Crystal	Symmetry	System	Method	Remark	Result
PdAu9Ag2	#123	neutral Pd antisite on the Ag site, 24-site supercell, all Δμ = 0 relative to the elemental phases	vdW-DF2	doubtful: it includes the strain energy of another functional's geometry	energy of formation -0.45 eV
IrRh2In4	#166	-	DFT-PBEsol	-	bulk modulus B 147 GPa
Mg2Cd3S4Te	#160	-	PET-OMat-S (machine-learned potential)	-	formation energy per atom -0.82 eV/atom
Co3AuN	#221	neutral vacant Au site, 35-site supercell	DFT-HSE06	doubtful: the cells may be in different spin or electronic states, so their differences needn't come from the stated change	net spin magnetic moment per cell 37.16 μB; maximum atom-resolved spin moment 1.852 μB
chalcopyrite MgSiP2	I-42d	Bi substituting for Si, 1 in 10	WC	-	net spin magnetic moment per cell 0.963 μB; maximum atom-resolved spin moment 0.138 μB
Ti3AuAl2(110) slab	#123	film 4.0 angstroms in thickness	DFT-r2SCAN	-	density of electronic states g(E) within roughly 0.2 eV on either side of the Fermi level 1.643 states/eV per atom
Cu2GeSeTe2(010) slab	#44	film 12.3 angstroms in thickness	DFT-r2SCAN	-	surface energy 0.31 J m-2
Rb3RhCl2F4	#12	-	DFT-r2SCAN	-	volume per atom 24.7 A^3/atom
Hf2ZrTiTe8	#12	-	rVV10	-	formation energy per atom -0.75 eV/atom
double perovskite Cs2NaFeCl6	Fm-3m	neutral Cs interstitial, 30-atom cell	DFT-r2SCAN	-	largest atomic shift in the host crystal 1.542 Å
In4P3As	R3m	(11-20) surface, 6.3 Å film	r2SCAN+D4	doubtful: it includes the strain energy of another functional's geometry	surface energy 0.81 J m-2
A15 Nb3Ge	Pm-3n	Y substituting for Nb, 1 in 24	DFT-r2SCAN	-	ΔE_sub 1.23 eV